Calculated properties

Compound & Symmetry & Functional & one-dimensional rms displacement of Sr atoms at 0 K [angstrom] & one-dimensional rms displacement of Pt atoms at 0 K [angstrom] & one-dimensional rms displacement of Ru atoms at 0 K [angstrom] & one-dimensional rms displacement of O atoms at 0 K [angstrom] \\
\hline
SrPtRuO$_6$ & P312 & r2SCAN & 0.043 & 0.028 & 0.033 & 0.058 \\